First-principles data

r2SCAN-D4/SMD//B3LYP-D4 predicts that the aqueous reaction H2O + [B(OH)3(OSiH3)]⁻ → [B(OH)4]⁻ + SiH3(OH) (undissociated molecules at 1 mol/L in pure water, no explicit solvent) (remark: checked against only a few measurements) has a ΔrG(25 °C) of 7.7 kJ mol⁻¹.
transition-state theory on rev-vdW-DF2//r2SCAN+rVV10 gives the reaction [C6H17N2Si]* + Ru(EtCp)2 → EtCp* + [C6H17N2Si]Ru(EtCp)* (Ru(EtCp)2 = bis(ethylcyclopentadienyl)ruthenium) at a full inhibitor layer of bis(dimethylamino)dimethylsilane (bound by SiMe2(NMe2)2 → SiC6H17N2* + ½ H2; 1.9 per nm²) on Ru (0001), bare (1.57 nm² cell, gas at 10 Pa) (remark: not checked against measurements; a structure isn't fully relaxed; from a constrained structure, not a true saddle; the final products' energy is unknown; with estimated vibrations) a log10(r_net / s⁻¹) per site at 150 °C, competing reactions neglected of -47.8, a log10(r_net / s⁻¹) per site at 250 °C, competing reactions neglected of -39.0 and a log10(r_net / s⁻¹) per site at 350 °C, competing reactions neglected of -33.0.
BEEF-vdW on rescaled rev-vdW-DF2 geometries gives the (111) face of copper with one titanium atom incorporated substitutionally in its first atomic layer (remark: the same calculation in rev-vdW-DF2 missed its lab check on pure metals) a reaction energy ΔE for host + Ti(s) → Ti-substituted host + Cu(s) of 0.58 eV and an energy of segregation from the corresponding site 4.1 Å deep to this site (negative if favorable) of 0.36 eV.
RPBE//rev-vdW-DF2 predicts that Ir(111) slab with an AlCl adsorbate layer (1.03 nm² cell) (remark: not checked against measurements; lies above a mixture of thinner and denser layers in rev-vdW-DF2) has an average E_ads at 2.9 adsorbates/nm², negative for exothermic adsorption of -3.11 eV, an average E_ads at 3.9 adsorbates/nm², negative for exothermic adsorption of -3.03 eV, an average E_ads at 4.8 adsorbates/nm², negative for exothermic adsorption of -3.01 eV and an average E_ads at 6.8 adsorbates/nm², negative for exothermic adsorption of -3.03 eV.
rev-vdW-DF2//r2SCAN+rVV10 predicts that the removal of one surface atom as SiF4(g) on β-Si₃N₄(0001) slab first terminated by 6.0 F and 6.0 NH per nm², now with 3 additional F in place of each of 1.3 N per nm² (1.50 nm² cell) (remark: not checked against measurements; a rebuilt layer, which a real surface needn't reach; an upper bound) has a removal energy of the most easily removed site found, with surface species providing any ligands of 3.49 eV.
B2GP-PLYP-D3(BJ)//ωB97X-D3(BJ) gives gaseous Ru(C2H4)⁻ (doublet, anion of: (ethylene)ruthenium) a quartet–doublet electronic energy gap (EQ − ED) of 0.13 eV.
ωB97M-V//r2SCAN+rVV10 predicts that Cr(CO)6 adsorbed on Si(100)-(2×1), with one H on each dimer atom (coverage 0.85 per nm², intact) (remark: not checked against measurements) has an adsorption energy, defined as E(adsorbate/surface) − E(surface) − E(free adsorbate) of -0.49 eV.
CCSD(T)//ωB97X-D3(BJ) gives the gas-phase dissociative electron attachment e⁻ + PH(NMe2) → P(NMe2) + H⁻ (remark: not checked against measurements; spin-contaminated) a reaction threshold energy from thermochemistry at 0 K of 2.40 eV.
PBEsol on r2SCAN+rVV10 geometries predicts that a substrate-free Hf₀.₅Zr₀.₅O₂ film with a thickness of 6 cation layers, cut parallel to the (001) plane of the polar Pca21 crystal (polar axis c, Hf and Zr in alternate planes, with 4 H2O taken up on each face per 26 Å² cell, faces named by its polarization as cut) (remark: not checked against measurements) has a bulk energy difference ΔE, parent phase minus monoclinic (P21/c) phase of 55.8 meV per cation.
DD-r2SCAN gives a Nb substitutional on Si in α-quartz silica in P3₂21 (net spin 2 μB at charge -1 and 1 μB at charge -2) (remark: from an extrapolated curve; such values missed their lab check) a structural relaxation energy of the q = -2 state from the atomic positions of the q = -1 state of 4.10 eV.
harmonic transition-state theory on RPBE//rev-vdW-DF2 gives MoO(NH)Cl₃* + H* → MoO(NH)Cl₂* + HCl* on the Mo/N-terminated β-Mo₂N(001) surface (remark: a lower minimum than the products' lies just after the saddle; a much lower path may exist; only an estimate, as no saddle converged) a log10 of the backward rate constant in site⁻¹ s⁻¹ at 300 °C and unit coverages of 7.0.
binary-encounter-Bethe (BEB) theory on Hartree-Fock orbitals with an ωB97M-V threshold predicts that gaseous B(CF3)2 (name: bis(trifluoromethyl)boron) (remark: not checked against measurements) has a Maxwell-averaged electron ionisation rate coefficient ⟨σv⟩ at Te = 2 eV of 5e-17 m³/s, a Maxwell-averaged electron ionisation rate coefficient ⟨σv⟩ at Te = 3 eV of 4.8e-16 m³/s, a Maxwell-averaged electron ionisation rate coefficient ⟨σv⟩ at Te = 5 eV of 4.3e-15 m³/s and a Maxwell-averaged electron ionisation rate coefficient ⟨σv⟩ at Te = 10 eV of 3.5e-14 m³/s.
RPBE predicts that the H₂S + bare TiN(111) (Ti-terminated) system (coverage 1.08 per nm², intact) (remark: the slab's magnetism is unchecked; at best metastable, as a reacted form is lower in r2SCAN+rVV10) has a length of the shortest adsorbate-to-surface S-Ti bond of 2.49 Å.
LAK + Boltzmann transport predicts that θ-CuAl₂(110) (Al-term.) + 1 Ru(ads) per cell (cut with its top layer 1.35 Å above the next (Al) layer, termination variant 1, 163 Å² surface cell) (remark: the same calculation in r2SCAN missed its lab check on pure metals) has a diffuse scattering fraction 1 - p (0 for specular scattering) of 0.646, an excess resistivity × film thickness per surface, thick-film limit, mean over current directions of 8.68 μΩ cm nm, a resistivity size-effect coefficient per surface, Δρ × t, thick-film limit, transport along [001] of 7.60 μΩ cm nm, a resistivity size-effect coefficient per surface, Δρ × t, thick-film limit, transport along [1-10] of 9.76 μΩ cm nm, a diffuse scattering cross-section per defect, σ_diff of 41.5 Å² and a defect-induced increase in the resistivity-thickness product, scaled to a defect density of 1 nm⁻² of 5.58 μΩ cm nm.
r2SCAN predicts that an In atom (neighbours O at 2.07, 2.08, 2.14, 2.17 and 2.23 Å; nearest metal In at 3.26 Å) in amorphous InGaZnO_x (In/Ga/Zn molar ratio 2/1/2) (defect-free, quenched sample 2) (remark: not checked against measurements; a learned potential made the glass) has an initial-state chemical shift of the In 1s binding energy from its mean in the defect-free film of -0.01 eV.
a collision-limit estimate on ωB97M(2)//PBE0-D3(BJ) with Lindemann falloff gives the gas-phase reaction AlH(CH3)F → AlHF + CH3 (remark: not checked against measurements) a log10 of the upper-bound rate coefficient in s⁻¹ (300 °C, 100 Pa N₂ buffer gas) of -15.1.